ωB97M-V//ωB97X-D3(BJ) gives gaseous Mn(MeCp)(CO)2 (name: dicarbonyl(methylcyclopentadienyl)manganese) (remark: a ground state's spin is unsure) a weight of Mn-centered 3d orbitals in the vertical-ionization hole orbital of 81 %, a weight of C-centered 2p orbitals in the vertical-ionization hole orbital of 11 %, a weight of O-centered 2p orbitals in the vertical-ionization hole orbital of 6 % and an RMS radius of the orbital vacated by vertical ionization of 1.3 angstrom.